DFT results

crystal & space group & functional & average volume per atom [Å³/atom] \\
\hline
rhombohedral ordered Ba$_{0.5}$Ca$_{0.5}$Te & No. 160 & r2SCAN+rVV10 & 37.2 \\
triclinic KAg$_2$BiF$_8$ & No. 2 & r2SCAN & 15.6 \\
orthorhombic TiCrSb & No. 62 & r2SCAN & 18.3 \\
tetragonal NiPt$_6$In & No. 123 & r2SCAN & 15.3 \\
hexagonal Y$_2$Co$_3$Ge & No. 194 & r2SCAN & 16.4 \\
trigonal PdAu$_2$Te$_6$ & No. 162 & r2SCAN+rVV10 & 25.4 \\
monoclinic CrPaTaO$_6$ & No. 15 & r2SCAN+U & 13.6 \\
La4CoAl & F-43m & r2SCAN & 27.9 \\
monoclinic Ba$_6$Au$_2$O & No. 14 & r2SCAN & 38.8 \\
orthorhombic Sc$_3$RhIn$_2$ & No. 65 & r2SCAN & 20.5 \\
hexagonal Sc$_5$GaSn$_3$ & No. 193 & r2SCAN & 22.0 \\
rhombohedral Hf$_3$Fe$_8$In & No. 160 & r2SCAN & 14.4 \\
triclinic TlPuHF$_6$ & No. 1 & r2SCAN & 16.7 \\
monoclinic ZrTiSe$_3$ & No. 12 & r2SCAN & 22.3 \\
Co3Ni2Pt2 & C2/m & r2SCAN & 12.2 \\
tetragonal Ni$_2$RhGa & No. 119 & r2SCAN & 12.2 \\